DFT results

## gas-phase dissociation V(O)Me3 → VMe3 + O
r2SCAN-D4//ωB97X-D3(BJ) results
remark: not checked against measurements
dissociation energy at 0 K: 7.13 eV

## elementary step Mo(cyclo[CCHCHCHCH])(CO)2(NO)(ads) → Mo(CO)2(NO)(ads) + cyclo[CCHCHCHCH](ads) on the Mo(321) surface
harmonic transition-state theory on r2SCAN+rVV10//rev-vdW-DF2 results
remark: the same calculation in rev-vdW-DF2 missed its lab check on barriers; the path may rise further; the barrier may be far too high, as the path may not begin at the reactant's lowest pose; only an estimate, as no saddle converged
log10(kf/s⁻¹) at 200 °C: -7.4
log10(kf/s⁻¹) at 300 °C: -3.5
log10(kf/s⁻¹) at 400 °C: -0.8
log10 of the reverse rate constant in s⁻¹ at 300 °C, per site at unit coverages: -9.0

## tetragonal P42/nmc HfO2 with Er substituting 6.25% of the cation sites and charge-compensating vacancies on 1.56% of the O sites, clamped to the polar phase's (001) plane at 0% biaxial strain, in its own lowest orientation, one quasi-random Hf30Er2O63 cell
r2SCAN+rVV10 results
remark: the tetragonal cell is distorted, and is tetragonal only on average
average Bader charge of Er: 2.23 e
average Bader charge of Hf: 2.73 e
average Bader charge of O: -1.37 e

## Al(CH3CH(CH2)CH3)2Cl* → Al(CH3CH(CH2)CH3)Cl* + CH3CH(CH2)CH3* on the Al/Ir-terminated IrAl(110) surface
harmonic transition-state theory on optB88-vdW//rev-vdW-DF2 results
remark: the same calculation in rev-vdW-DF2 missed its lab check on barriers
log10 of the reverse rate constant in s⁻¹ at 300 °C, per site at unit coverages: 4.7
log10 of the reactive sticking probability at 300 °C: 0.0